Calculated properties

HSE06 hybrid DFT predicts that Au on Ge's site in α-GeTe (R3m) has a distance from the Au atom to its nearest neighbour, Te (charge -1) of 2.70 Å and a displacement of the Au atom from the lattice site (charge -1) of 0.64 Å.